First-principles data

With r2SCAN+rVV10, we obtain for the reaction O-B(OEt)2* + H2O → O-B(OH)(OEt)* + EtOH (co-reactant's ligand exchange; following O-H* + B(OEt)3 → O-B(OEt)2* + EtOH; the grafted B is bonded to one O of the surface) on (101) surface of α-cristobalite SiO₂ with 4.9 Q³ silanols per nm² (1.63 nm² cell) a slab HOMO energy vs. vacuum before reaction of -7.28 eV, an E_LUMO of the slab vs. vacuum (before the step) of -1.29 eV and a Δμ_z per cell at the TS relative to the surface before reaction (z along the outward normal) of 0.09 e Å.
Calculations on the etch step (*N)2(*NH)SiF + COF2(g) → (*N)2SiF2 + *NH(COF) (COF2 breaking the Si-N back bond (to *NH)) on amorphous Si3N4 with 4.3 F and 4.3 NH per nm² (at the Si that starts bonded to F at 1.59, N at 1.69, N at 1.80 and N at 1.84 Å, whose 1.69 Å bond breaks, 1.16 nm² cell) with r2SCAN+rVV10 (remark: one patch of a glass that a learned potential made; one site of one small amorphous model; the surface is metastable, as it has a lower form) yield a slab HOMO energy vs. vacuum before the reaction step of -6.24 eV and an energy of the lowest unoccupied state of the initial slab, referenced to vacuum of -2.20 eV.
Calculations on the etch step (*Ge)GeF3 + H2O(g) → *GeH + GeF3(OH)(g) (H2O breaking the last Ge-Ge back bond; once the site has reacted with 2 F2) on germanium (100) surface in the 2×1 reconstruction with one fluorine atom at each end of every dimer (1.28 nm² cell) with r2SCAN+rVV10 (remark: its k-points omit Γ, so the gap may be too wide; may include the relief of strain in an etched pit; other bonds change too) yield a position of the slab's highest occupied electronic level after the step and loss of any gaseous product (vacuum level set to zero) of -7.30 eV and a slab LUMO energy vs. vacuum after reaction, with any gas-phase product removed of -5.84 eV.